Computed values

Within LDA+SOC, tetragonal ZrFeBC (P4/nmm, #129) (remark: not the ground state) is found to have a magnetic moment of 0.29 μB per atom.
Sr3SiO (Pnma) (+1.5% shear strain between [100] and [010]) was studied in r2SCAN, where its energy relative to the unstrained structure equals 0.700 meV per atom and its shearing stress (τ) equals 0.573 GPa.
tetragonal Cu$_{3}$PS$_{4}$ (I$\bar{4}$2m, #121) was studied in r2SCAN, where its lattice constant a equals 5.187 Å, its lattice constant c equals 10.19 Å, its ρ equals 4.239 g/cm3 and its mean NN distance equals 2.162 Å.
Within r2SCAN, X2 phase Y$_{2}$SiO$_{5}$ (+2% biaxial strain in (001), no Poisson relaxation) (remark: doubtful) is found to have an orientationally averaged effective hole mass (harmonic average) of 2.087 m_e.
Within r2SCAN, monoclinic MoW$_{5}$Ir$_{4}$Ni$_{2}$ (Cm, #8) ((001) plane strained biaxially by -1.2%) is found to have an atomic volume of 14.3 Å³/atom.
Within HSE06, Li4Cl2IBr (I-4) is found to have an electron band mass of 0.45 m_e.
trigonal HfPt$_{2}$S$_{2}$Se$_{4}$ (P3m1, #156) ((0001) plane strained biaxially by -2.4%) was studied in r2SCAN+D3(BJ), where its energy relative to the unstrained structure equals 14.37 meV per atom and its avg. in-plane stress (+ = tension) equals -4.427 GPa.
Within MACE-MPA-0 (machine-learned potential), orthorhombic YGeSi (Cmcm, #63) (remark: without LO-TO splitting) is found to have a maximum zone-center phonon frequency (no LO-TO splitting) of 386 cm^-1.